Calculated properties

r²SCAN predicts that Hf2V2Si3Ge (space group Pm, No. 6) (+1.6% biaxial strain in the (001) plane) has a longest V–neighbour distance in the first coordination sphere of 2.911 Å and a lattice strain perpendicular to the (001) planes of -1.587 %.
GGA-PBE gives CrMnSe2 (space group P-3m1) (at 5 GPa) (remark: not the ground state) a cell parameter a of 3.715 Å, a c-axis length of 5.771 Å, a ρ_calc of 6.375 g/cm³, an average nearest-neighbor distance of 2.571 Å, a shortest bond length from Cr to its first coordination sphere of 2.557 Å and a longest Cr–neighbour distance in the first coordination sphere of 2.886 Å.
MACE-MPA-0 (machine-learned potential) predicts that SnSiO4 (space group P2_1, No. 4) (-1.5% uniaxial strain along [001]) has a mean atomic volume of 18.6 A^3/atom.
r²SCAN gives Y2ScInN4 (space group R-3m) a single-crystal elastic constant C13 of 90.44 GPa, a single-crystal elastic constant C33 of 352.7 GPa and a single-crystal elastic constant C44 of 97.13 GPa.
r²SCAN gives TaSn2S3Se3 (space group P3m1, No. 156) (at 1 GPa) a DOS within ~0.2 eV of E_F of 0.225 states/eV per atom.
PBE+D3(BJ) predicts that AlB6As7 (space group Fmm2, No. 42) has an E_f of 0.46 eV/atom.
GGA-PBEsol gives Ti2MoN3 (space group P-3m1) (at 1.5 GPa) a cell parameter a of 2.951 Å, a c-axis length of 7.483 Å, a ρ_calc of 6.878 g/cm³, an average nearest-neighbor distance of 2.099 Å, a shortest bond length from Mo to its first coordination sphere of 2.157 Å and a longest Mo–neighbour distance in the first coordination sphere of 2.157 Å.
r²SCAN gives ilmenite-type TiMnO3 (remark: not the ground state) a max. atomic spin moment m_s of 4.457 Bohr magnetons. Experimentally, it has an ordered moment of 4.55 μB (trigonal, for Mn, 4.2 K).
optB88-vdW predicts that the hafnium zirconium silicide HfZr3Si4 (space group Pmmn, No. 59) (remark: doubtful: it includes the strain energy of another functional's geometry) has an E_f of -0.49 eV/atom.
r²SCAN predicts that In3As2Sb (space group Cm, No. 8) has an E_f of -0.32 eV/atom.
GW (G0W0@PBE) predicts that the cadmium zinc selenide CdZn2Se3 (space group P3m1, No. 156) (remark: doubtful: differences from other cells or methods may come from unequal k-meshes, smearings or other settings) has a computed smallest valence-to-conduction band gap at the same k-point of 1.445 eV.
PBE+U gives the sodium lanthanum manganese oxide NaLa4MnO8 (space group Cmmm, No. 65) a cell parameter a of 5.598 Å, a b lattice parameter of 12.75 Å and a c-axis length of 5.613 Å.
GGA-PBE gives the scandium indium nitride Sc2InN3 (space group C2/m, No. 12) (+2.4% biaxial strain in the (001) plane) a cell parameter a of 17.16 Å, a b lattice parameter of 3.318 Å, a c-axis length of 5.558 Å, a ρ_calc of 5.525 g/cm³, an average nearest-neighbor distance of 2.240 Å and a shortest bond length from In to its first coordination sphere of 2.283 Å.
MACE-MPA-0 (machine-learned potential) predicts that Ga2PAs (space group Cm, No. 8) (-3% biaxial strain in the (100) plane) has a ΔE vs. the undeformed cell of 19.45 meV atom⁻¹ and a mean in-plane stress (negative in compression) of -4.744 GPa.
GGA-PBEsol gives the magnesium zinc oxide MgZnO2 (space group P3m1, No. 156) an E_f of -2.06 eV/atom.
GGA-PBEsol gives Hf3Zr3Si2O16 (space group C2, No. 5) a harmonic mean of the directional hole effective masses of 2.286 mₑ.
PET-OMat-S (machine-learned potential) predicts that the tungsten sulfide WS3 (space group P4/nmm, No. 129) has a mean atomic volume of 32.5 A^3/atom.
HSE06@PBE predicts that W2SSe3 (space group P-3m1, No. 164) (at 1.5 GPa) has a computed band gap of 0.98 eV.
GGA-PBEsol gives Li3Ni3AgO8 (space group R-3m) (at 10 GPa) a total magnetic moment per atom of 0.19 μ_B/atom.
GGA-PBE gives PbSi3C2Ge2 (space group Pm, No. 6) an E_f of 0.26 eV/atom.
GGA-PBE gives Zr3Si3N8 (space group R3, No. 146) (-1.5% biaxial strain in the (0001) plane) a harmonic mean of the directional hole effective masses of 1.503 mₑ.
PET-OMAD-S (machine-learned potential) gives Ga5PSb4 (space group P4/mmm, No. 123) (remark: doubtful: it relaxed to a cell whose proportions differ from the given one's by over 8%) a mean atomic volume of 21.4 A^3/atom.
GGA-PBE predicts that K3SbTe4 (space group R3c, No. 161) (-1.6% uniaxial strain along [11-20]) has a conduction-band effective mass of 0.46 mₑ.
GGA-PBE gives the Fe-Co-Ni compound Fe8Co7Ni (space group P4/mmm, No. 123) (-1% biaxial strain in the (001) plane) (remark: doubtful) a ΔE vs. the undeformed cell of 1.617 meV atom⁻¹.